Cr23C6 [No. 225] by HSEsol => net magnetic moment 0.14 μB/atom
rock-salt EuSe [Fm-3m] by r2SCANh => calculated least direct gap 0.51 eV